With HSE, we obtain for SrCaMg4BiSb3 (space group P3m1) a calculated energy band gap of 1.4 eV.
With r²SCAN, we obtain for CuBS2 (space group Pca2_1) a G of 70 GPa and a Young modulus of 176 GPa.
With r²SCAN, from the optical spectrum, we obtain for La4MgRu (space group F-43m) a free-carrier plasma energy of 1.28 eV.
With vdW-DF3-opt2, we obtain for Li3Nd2Te12Se2 (space group P-4m2) (remark: 4f moments left out) a magnetization M of 0.0 μB/atom.
With HSE, we obtain for ZnMoN2 (space group P63mc) a calculated smallest direct band-gap energy E_g,dir of 2.07 eV.
Calculations on Li2BaW2O8 (space group C2/c) with r²SCAN yield a density of 4.99 g/cm³, a formation energy ΔE_cp relative to the most competing phases of 40 meV atom⁻¹ and an E_coh per atom of 5.96 eV per atom.
Calculations on full-Heusler Ru2TiGe with HSE yield a calculated smallest direct band-gap energy E_g,dir of 0.93 eV.
With r²SCAN, we obtain for Ti3Co2Cu2Sb4 (space group R3m) a bulk modulus B of 111 GPa.